Formula; Symmetry; Case; Functional; Remark; Result
RuSeTe; P2₁/c, no. 14; (001) surface, slab thickness = 12.3 Å; optB86b-vdW; -; computed lowest direct bandgap 0.553 eV
NbNi₂Al₅; I4/mmm, no. 139; -; PBEsol; -; "density of states N(E) averaged over approximately EF ± 0.2 eV 0.296 states/eV per atom; isotropic shear modulus μ (Hill approximation) 92.19 GPa; Young's modulus (Voigt–Reuss–Hill average) 228.3 GPa; c11 265.6 GPa; c12 69.02 GPa; c13 100.7 GPa"
Sr5InAl8; R-3m; neutral In-on-Sr antisite (18-fold site), 28-atom cell, from the pure elements; r2SCAN; -; defect formation energy 1.32 eV
La2Ni2Sn; P4/mbm; -; r²SCAN-L; -; density of states N(E) averaged over approximately EF ± 0.2 eV 0.726 states/eV per atom
HfP₂S₆; Fdd2, no. 43; tin replacing phosphorus, 1 of 8 replaced; r2SCAN; -; substitution energy E_sub 1.70 eV
InGa₂AlAs₄; Pmm2, no. 25; neutral aluminum on the indium site, relative to the pure elements, supercell of 32 atoms; r2SCAN; -; defect formation energy -0.54 eV
Ti₂SiMoC₄; P3m1, no. 156; germanium replacing carbon (next to 1 Si and 3 Ti), 1 of 16 replaced; WC; doubtful: it includes the strain energy of another functional's geometry; substitution energy E_sub 2.47 eV
Ta₂NbWC₃; R3m, no. 160; -; optPBE-vdW; doubtful: it includes the strain energy of another functional's geometry; ΔHf -0.47 eV atom⁻¹